First-principles data

At the hybrid DFT (HSE06) level, an interstitial Li atom in Sc₂(CN₂)₃ (scandium carbodiimide) (space group R3̄c) (remark: further charges may be stable) shows a donor level (+/0) above Ev of 4.33 eV and a donor level (+/0) below Ec of 0.34 eV. According to hybrid DFT (HSE06), N on O's site next to a vacancy of O in monoclinic ZrO2 (space group P21/c) (remark: the host may rearrange around N_O–v_O(+7); N_O–v_O(+7) may not be converged) has an E_bind (N_O••••• + Vac_O•• ⇌ (N_O-Vac_O)•••••••, positive means attraction) of -0.90 eV. According to hybrid DFT (HSE06), a disordered solid solution of In₀.₈₆₇Bi₀.₁₃₃N (space group P6₃mc) (remark: The cell didn't keep the structure that is given, since its atoms moved up to 1.4 Å from their sites, so its values are those of a distorted form) has a theoretical bandgap energy of 0.7 eV. At the DFT (r2SCAN) level, the (101̄) facet of CuWO₃F₂ (space group P2₁/m) (2 F termination above W) shows a surface energy of 0.6 J/m^2. At the r²SCAN with HSE06 band edges level, Sn on In's site in Sr3InRhO6 (space group R-3c) (in the growth that favours it most) shows a ΔHf (EF = E_VBM + Eg/2) of 0.47 eV. According to DFT (r2SCAN), Fe replacing Ga complexed with Zn replacing Ga in β-gallia has a double donor level (2+/+) above Ev of -0.31 eV, a donor level (+/0) above Ev of 0.57 eV and an acceptor level (0/-) above Ev of 1.12 eV. At the DFT (r2SCAN) level, the (111) facet of TiRuRhGa (space group F4̄3m) (half a layer of Rh termination above Ga) shows a workfunction of 4.8 eV. At the r²SCAN+rVV10 level, a neutral Pb vacancy in zero-dimensional perovskite Cs4PbBr6 (space group R-3c) (Pb-rich) shows a ΔEf without atomic relaxation of 5.56 eV and a variation of the total magnetic moment of 2 μB. According to r²SCAN+rVV10 with HSE06 band edges, Cd₄TeSe₃ (space group Pmm2) has a p-type Fermi-level pinning energy relative to the valence band maximum of -0.19 eV and an n-type Fermi-level limit below the conduction band edge of -0.76 eV. According to hybrid DFT (HSE06), an O vacancy defect in NASICON NaSn₂(PO₄)₃ (space group R3̄c) (site (0.02, 0.19, 0.91), multiplicity 36, Wyckoff letter f) has a transition level (2+/0) above Ev of 2.38 eV and a transition level (2+/0) below Ec of 2.98 eV. At the DFT (r2SCAN) level, a single silicon impurity atom in Ta₂N (ditantalum nitride) (space group P3̄1m) (remark: it replaces N; with a chemical potential of -3.08 eV for the replaced atom) shows an E_sol relative to the pure solute element of 2.10 eV. At the r²SCAN+U level, a disordered solid solution of Ni₀.₅Fe₀.₅CO₃ (space group R3̄c) shows an E_form of -1.6 eV per atom.